Computed values

* ordered Cd0.2Mg0.8O (I-4m2, No. 119), -1.6% biaxial strain in the (001) plane: PBEsol strain normal to the (001) plane 2.423 %
* GaAl5P6 (P3m1, No. 156), on the lattice of GaAl5As6: PBE (remark: without LO-TO splitting) highest zone-center phonon 413 cm⁻¹
* beta-Si3N4 (P63/m, No. 176): PW91 calculated smallest direct gap 4.360 eV; vs experiment: Si3N4 (γ, spinel, Fd-3m): band gap = 5.05 eV (direct)
* LuTaO4 (P-4m2, No. 115): GW (G₀W₀@PBE) (remark: doubtful: the step to a band edge, which was taken from another method's bands, may not hold here) calculated band gap 2.31 eV
* 2H-GaSb, -2% biaxial strain in the (10-10) plane: PET-OMAD-S (machine-learned potential) energy relative to the unstrained cell 6.936 meV/atom, mean in-plane stress, positive in tension -1.993 GPa
* CaPbGe2O6 (P4/mmm, No. 123): PBE density of states within about 0.2 eV of the Fermi level 0.006 states/eV per atom
* MgAuN (F-43m, No. 216): PBEsol formation energy 0.30 eV per atom
* LuPtCd2 (P4/mmm, No. 123): PET-OMat-S (machine-learned potential) lowest optical phonon at the zone centre (negative if imaginary) 32.03 cm⁻¹
* CdHg3Zn2O6 (P3m1), at 6 GPa: PET-MAD-S 1.6 (machine-learned potential) volume 14.3 Å³ per atom
* alpha-Fe, -2.4% uniaxial strain along [001]: CHGNet 0.3.0 (machine-learned potential) energy relative to the unstrained cell 0.152 meV/atom, uniaxial stress, positive in tension -0.348 GPa
* Ca2FeSbO6 (P21/m, No. 11): PBE (remark: not the ground state) magnetic moment 0.47 μB per atom
* Sc2AlN3 (P-3m1, No. 164): r²SCAN elastic constant C33 505.1 GPa, elastic constant C44 149.6 GPa, Poisson's ratio (Hill average) 0.217, longitudinal speed of sound in a polycrystal 10.19 km/s, transverse speed of sound in a polycrystal 6.127 km/s, elastic Debye temperature 924.5 K
* In2Al3SbAs4 (Cm, No. 8): r²SCAN hole mass (harmonic mean over directions) 0.326 m_e
* Al4PAs3 (Amm2): PBEsol electron effective mass 0.30 electron masses
* Li2Sr2CTe (Pmn21, No. 31): PBEsol longest distance from Te to its first shell of neighbours 3.355 Å
* t-HfO2: PBEsol lowest optical phonon at the zone centre (negative if imaginary) 104.5 cm⁻¹
* PdSeS (Pca21, No. 29), +1% biaxial strain in the (001) plane: rev-vdW-DF2 (remark: doubtful) density of states within about 0.4 eV of the Fermi level 0.250 states/eV per atom
* SiSeI2 (C2/m): LDA density of states within about 0.2 eV of the Fermi level 0.415 states/eV per atom
* La5Ni6In11 (Cmmm): PBE magnetic moment 0.00 μB per atom
* Na2Zn2CSe (P4mm), +3% uniaxial strain along [110], other dimensions held: PET-OMat-S (machine-learned potential) energy relative to the unstrained cell 4.190 meV/atom, uniaxial stress, positive in tension 2.419 GPa
* GeSc2Te4 (I-4m2, No. 119): PET-MAD-S 1.6 (machine-learned potential) volume 29.5 Å³ per atom
* MgS (R3m, No. 160): PBE (remark: doubtful: it includes the strain energy of another functional's geometry) energy relative to the P63mc structure -1.27 meV/atom
* FeNiSi2 (P21, No. 4), +2% uniaxial strain along [100]: SevenNet-0 (machine-learned potential) energy relative to the unstrained cell 1.666 meV/atom, uniaxial stress, positive in tension 2.391 GPa
* HfNb3Se8 (P-4m2, No. 115), at 1 GPa: LDA calculated band gap 0.00 eV
* K3TaNb2O9 (Cm), +2% biaxial strain in the (100) plane: PBEsol lattice constant a 5.583 Å, lattice constant b 5.771 Å, lattice constant c 12.20 Å, density 5.309 g/cm³, mean distance to the nearest neighbour 2.081 Å, shortest distance from O to its first shell of neighbours 1.891 Å
* Ge7S2Se5 (R-3m, No. 166): PBE formation energy -0.21 eV per atom
* Ba2CaHf3O9 (Amm2, No. 38), -2.4% uniaxial strain along [100]: PBE electron effective mass 0.60 electron masses
* NbWO4 (Pmn21): PBEsol density of states within about 0.4 eV of the Fermi level 0.416 states/eV per atom
* Ga3Al4P7 (R3m, No. 160), R3m order with 14% unlike pairs: PBEsol volume 20.3 Å³ per atom
* Mn2PBr (P-6m2): PBE magnetic moment 1.51 μB per atom
* Hf2CoPd2Si4 (Imm2): PBEsol density of states within about 0.2 eV of the Fermi level 0.510 states/eV per atom
* CoAg3 (Pmm2, No. 25), -3% uniaxial strain along [100]: PW91 density of states within about 0.2 eV of the Fermi level 0.905 states/eV per atom, spin polarisation near the Fermi level -68.02 %, largest spin moment on one atom 1.785 μB